crystal  space group  case  functional  remark  result
zincblende gallium arsenide  F4̄3m  Gd incorporated on the Ga sublattice (Gd_Ga), charge state q = 0  HSE06 (partly with r²SCAN force constants) + T-matrix and Boltzmann transport  the same calculation in r2SCAN missed its lab check; from a small supercell, whose images affect the defect strongly  lattice thermal conductivity at room temperature for a defect concentration of 1 × 10¹⁷ cm⁻³ 45.9 W/mK; lattice thermal conductivity at room temperature for a defect concentration of 1 × 10¹⁸ cm⁻³ 43.9 W/mK; 300 K lattice thermal conductivity at a defect density of 1E19 cm-3 35.9 W/mK; lattice thermal conductivity κ_L (300 K, 1e20 defects/cm³) 20.6 W/mK; 300 K lattice thermal conductivity at a defect density of 1E21 cm-3 8.02 W/mK
amorphous InZnO_x (In/Zn = 1/2)  -  O atom (neighbours Zn at 1.96 Å (which has 4 O), In at 2.07 Å (4 O), In at 2.12 Å (6 O), Zn at 2.49 Å (4 O); 2.58 Å from the defect) at interstitial H (charge -1; as H on metal; nearest metals Zn at 1.7 Å, Zn at 1.8 Å, In at 2.1 Å, Zn at 3.1 Å and Zn at 3.7 Å)  HSE06 ΔSCF on r²SCAN geometries  not checked against measurements; a learned potential made the glass; usually not the lowest form at this charge; without the cell's charged background, about 0.2 eV higher per unit of positive charge  O 1s XPS binding energy shift vs. the mean over O atoms in the defect-free film -0.15 eV
bare Cu(111) slab  -  reaction [C6H4N3]* + Ru(tmm)(CO)3 → [C6H4N3]Ru(tmm)(CO)2* + CO (Ru(tmm)(CO)3 = tricarbonyl(trimethylenemethane)ruthenium) at a full inhibitor layer of benzotriazole (bound by benzotriazole → C6H4N3* + ½ H2; 4.7 per nm²), less one molecule per cell,, A = 1.48 nm², P = 10 Pa  transition-state theory on r²SCAN+rVV10  not checked against measurements; with estimated vibrations  log10 of the site-normalized net reaction rate in s⁻¹ at 150 °C, with competing channels neglected -17.3; log10 of the site-normalized net reaction rate in s⁻¹ at 250 °C, with competing channels neglected -14.2; log10 of the site-normalized net reaction rate in s⁻¹ at 350 °C, with competing channels neglected -12.0
a 4-atom Mo cluster on Ti(0001)  -  lowest form found, unreacted with the surface  RPBE  the same calculation in r2SCAN+rVV10 missed its lab check; rests on an intact structure that is metastable against reacting with the surface; the slab's magnetism may be an artefact  binding energy per atom relative to isolated adatoms (positive = bound) 0.63 eV; binding energy of one atom to the rest of the adsorbed cluster, relative to an isolated adatom (positive if bound) 0.99 eV; per-atom energy with the bulk metal as zero 0.83 eV; binding energy per atom relative to free atoms (positive = bound) 4.82 eV; energy cost of dividing into two surface-bound clusters with 2 and 2 atoms 0.98 eV